When Ti4Fe5Ga (P4/mmm) is calculated with hybrid DFT (HSE06), the theoretical band gap Eg is 0.0 eV.
When YPt2Ni (P4/mmm) is calculated with DFT (r2SCAN), the compression modulus is 167 GPa.
When Sn4Pb (P-3m1) (in the In4Pb lattice) is calculated with MACE-MPA-0 (machine-learned potential), the isotropic shear modulus μ (Hill approximation) is 6.26 GPa, the Young's modulus (Voigt–Reuss–Hill average) is 17.91 GPa, the C11 is 52.38 GPa, the C12 is 39.37 GPa, the C13 is 34.34 GPa and the C33 is 64.18 GPa.
When Ti2Nb2CrN5 (R-3m) (14% unlike-species pairs, R-3m ordering) is calculated with MACE-MPA-0 (machine-learned potential), the volume is 10 Å³ per atom.
When Nb2TaSiGe5 (C2) (+2.4% biaxial strain parallel to (001)) is calculated with OFR2, the electronic density of states near the Fermi level (within about 0.2 eV) is 0.376 states/eV per atom.
When Sr3Bi2Te6 (R-3m) is calculated with HSE06+D3, the ρ is 6.084 g cm⁻³, the average distance from each atom to its closest neighbor is 3.215 angstrom, the lattice constant a is 4.562 angstrom, the cell parameter along the c axis is 65.71 angstrom and the mean first-shell distance at the Te site is 3.253 angstrom.
When Ba2LaCoO6 (Fm-3m) is calculated with MACE-MPA-0 (machine-learned potential), the lowest q = 0 optical phonon frequency ν_opt (minus sign if imaginary) is 59.35 1/cm.
We ran BLYP on PtIrNi2Al4 (Pmm2) and found that its volume is 14 Å³ per atom.
When Ba2Zn2Sn (C2/c) is calculated with DFT (r2SCAN), the volume is 31 Å³ per atom.
We ran hybrid DFT (HSE06) on Ca4MgCdP2As2 (Cm) (-0.5% biaxial strain in the (001) plane) and found that its theoretical band gap Eg is 2.0 eV.
When C6H6IP (P21/m) (-2.4% uniaxial strain along [010]) is calculated with r²SCAN+rVV10, the theoretical minimum direct band gap is 3.119 eV.
When InF3 (R-3c) is calculated with WC, the hole conductivity effective mass (directional harmonic mean) is 3.016 m₀.
When SrO4 (P2/m) is calculated with rev-vdW-DF2, the reflectance (589 nm) is 0.116 %, the optical constant n at 589 nm is 0.939, the k at 589 nm is 0.026, the optical constant n at 193 nm is 1.790 and the k at 193 nm is 0.436.
When ScAg2InS4 (P2/m) is calculated with PBE0, the theoretical minimum direct band gap is 3.143 eV and the median of the energy distribution of optical transitions is 6.719 eV.
When Mn3Fe2Co2 (R3m) is calculated with DFT (LDA) (remark: doubtful: it includes the strain energy of another functional's geometry), the formation energy is 0.0 eV atom⁻¹.
We ran DFT (r2SCAN) on HfV2NiSi2 (R-3m) and found that its ρ is 6.705 g cm⁻³, its average distance from each atom to its closest neighbor is 2.420 angstrom, its lattice constant a is 3.761 angstrom, its cell parameter along the c axis is 23.96 angstrom and its mean distance between the hafnium site and the 8 closest atoms is 2.797 angstrom.